We ran rev-vdW-DF2 on neutral V$_\text{Ni}$ in NiW in P4/mmm (32-atom cell, W-rich) (remark: doubtful: it includes the strain energy of another functional's geometry) and found that its energy of formation is 2.45 eV.

We ran r2SCAN on Mg$_2$Sc in P6$_3$/mmc and found that its unit-cell parameter a is 3.239 Å and its lattice parameter c is 15.64 Å.

We ran AM05 on the (110) lithium aluminium hydride surface in P-43m (11.3 Å film) (remark: doubtful: it includes the strain energy of another functional's geometry) and found that its surface energy is 0.08 J m-2.

When ZrHf3O8 in C222 is calculated with PBE+U, the volume is 14.4 Å3/atom.

When Al$_3$Bi$_2$SbV$_3$ in C2 is calculated with PBE, the volume is 18.2 Å3/atom.

We ran PBEsol on CSiO4 in C2221 and found that its CBM effective mass is 0.74 m0.

We ran PBE on NbSi$_6$Ta$_2$ in C222 and found that its lowest zone-centre optic mode frequency (negative when imaginary) is 111.7 cm⁻¹.

We ran PBEsol on the (11-20) BiSeTeTl surface in R3m (6.5 Å film) and found that its electron affinity (EA) is 4.17 eV.